Simulation summary

Zn2SnSiN4 (Pc, monoclinic) | HSE06@PBE | theoretical direct band gap: 2.469 eV
BaCaF2Cl2 (R-3m, rhombohedral), at a pressure of 1 GPa | PBE | atomic volume: 24 Å3/atom
ordered Sn0.5Si0.125Ge0.375 (P3m1, trigonal) | AM05 (remark: doubtful: it includes the strain energy of another functional's geometry) | enthalpy of formation: 0.1 eV atom⁻¹
zincblende ZnTe, -3% (110) biaxial strain, out-of-plane dimension fixed | PBEsol+D3(BJ) | strain energy: 22.71 meV per atom | ⟨σ_∥⟩ (tension positive): -4.515 GPa
NaCl (Fm-3m), on the lattice of NaBr | PBE (remark: doubtful) | ε_s: 17; vs measured: unstrained NaCl (rock-salt, Fm-3m): static permittivity 5.62
NbCo2Cu (P3m1, trigonal) | MACE-MPA-0 (machine-learned potential) | enthalpy of formation: 0.2 eV atom⁻¹
BaPbHf2O6 (P4/mmm), at 10 GPa | SevenNet-0 (machine-learned potential) | atomic volume: 14 Å3/atom
YSc2Ga2N5 (R3m, rhombohedral) | MACE-MPA-0 (machine-learned potential) | modulus of rigidity (Hill average): 81.23 GPa | Hill-averaged Young's modulus: 211.8 GPa | c11: 325.3 GPa | c12: 129.7 GPa | c13: 88.10 GPa | c33: 353.0 GPa
ordered PtGe0.25Si0.75 (Pm, monoclinic), under uniaxial strain of +2% in the [100] direction, other dimensions fixed | PBEsol | mean density of states in a window of roughly ±0.2 eV centred on E_F: 0.242 states/eV per atom | strain energy: 4.790 meV per atom | longitudinal stress in uniaxial tension (+) or compression (−): 4.987 GPa
Cd2Hg6S7Se (Cm) | PET-OMAD-S (machine-learned potential) | enthalpy of formation: -0.3 eV atom⁻¹
Sn3HfF10 (Pmmm), at 6 GPa | PBE | atomic volume: 13 Å3/atom
Co2PtSi6 (Immm) | PW91 | atomic volume: 14 Å3/atom
SrNi2Ta2O7 (I4/mmm) | PBE+U | net magnetic moment μ: 0.2 μB per atom
LiBiO3 (R-3c, rhombohedral), at the lattice parameters of LiNbO3 | HSE06@PBE | theoretical direct band gap: 2.817 eV; vs measured: unstrained LiBiO3 (Pccn): optical gap 1.63 eV (diffuse reflectance)
Ca2SnSb (Amm2, orthorhombic), +2.4% (010) biaxial strain | PBEsol | lattice parameter a: 4.324 Å | length of lattice vector b: 4.632 Å | lattice parameter c: 11.93 Å | mass density: 4.458 g/cm³ | ⟨d_NN⟩: 3.134 Å | minimum distance from Ca to its nearest neighbors: 3.209 Å
InGa5Al2S8 (P3m1) | LDA | harmonic mean of the directional hole effective masses: 0.477 mₑ